At the DFT-r2SCAN level, rhombohedral lanthanum gold oxide (LaAuO₂) (space group R3̄m) (under biaxial strain of +1% in the (0001) plane) (remark: without LO-TO splitting) shows a top optical phonon of 636 cm⁻¹.

According to DFT-PBEsol, cubic Nb-Pt-Cu-Al compound NbPtCuAl (space group F4̄3m) has an elastic constant C44 of 73.36 GPa and a Poisson's ratio (Hill average) of 0.418.

According to DFT-HSE06, MgZnS2 (space group Pmc21) has a calculated band gap of 3.91 eV.

According to DFT-PBEsol, orthorhombic barium strontium oxide (Ba₂SrO₃) (space group Immm) (+1.5% uniaxial strain parallel to [010]) has a lowest optical phonon at the zone centre (negative if imaginary) of -25.44 cm⁻¹, a mean electronic relative permittivity of 4.176 and a long-wavelength refractive index (mean over directions) of 2.043.

According to DFT-HSE06, orthorhombic lutetium indium gallium nitride (Lu₂InGaN₄) (space group Amm2) has a calculated band gap of 1.85 eV.

At the SevenNet-0 (machine-learned potential) level, hexagonal vanadium iron antimonide (VFeSb) (space group P6₃/mmc) (-3% uniaxial strain parallel to [11̄00]) (remark: doubtful: the cells may differ in a second way, such as a distortion that only some of them made, so their differences needn't come from the stated change) shows an energy relative to the unstrained cell of -16.38 meV/atom and a uniaxial stress, positive in tension of 7.966 GPa.

According to SOGGA, hexagonal cesium potassium palladium germanide (CsKPdGe₂) (space group P6̄m2) has a calculated band gap of 0.37 eV.

According to DFT-PBEsol, tetragonal Ag-Cu-In compound AgCuIn (space group I4mm) (under biaxial strain of -4.5% in the (100) plane) has a volume of 16.4 Å³ per atom.

At the PET-OMat-S (machine-learned potential) level, rhombohedral gold tin antimonide (Au₂SnSb) (space group R3̄m) (remark: doubtful: it relaxed to a cell whose proportions differ from the given one's by over 8%) shows a shear modulus (Hill average) of 15.86 GPa, a Young's modulus (Hill average) of 44.22 GPa, an elastic constant C11 of 85.44 GPa, an elastic constant C12 of 51.59 GPa, an elastic constant C13 of 67.52 GPa and an elastic constant C33 of 93.75 GPa.

At the HSEsol level, tetragonal Nb₄Rh₄Ga₂BiSb (space group I4̄) shows a volume of 18.2 Å³ per atom.

At the r2SCAN+D3(BJ) level, TeP2O6F2 (space group P-3) (+0.5% biaxial strain in the (0001) plane) shows a volume of 14.3 Å³ per atom.

At the SOGGA11 level, Pd2Ni3In3 (space group P-62m) shows a density of states within about 0.2 eV of the Fermi level of 0.601 states/eV per atom.

According to DFT (LDA), cubic barium bismuth oxide (Ba₃BiO) (space group Pm3̄m) has an energy of formation of -1.67 eV per atom.

According to DFT-HSE06, tetragonal Ni-In-Cu compound NiInCu₂ (space group I4̄m2) has a density of states within about 0.2 eV of the Fermi level of 0.317 states/eV per atom and a mean Fermi velocity of 10.44 10⁵ m/s.

According to DFT-PBEsol, rhombohedral KNaO₆At₂ (space group R3) has a lowest optical phonon at the zone centre (negative if imaginary) of 78.18 cm⁻¹.

According to DFT-r2SCAN, orthorhombic W-Mo-Pt compound WMo₂Pt (space group Ama2) (fixed TiMo₂Pt cell) has a density of states within about 0.2 eV of the Fermi level of 0.899 states/eV per atom.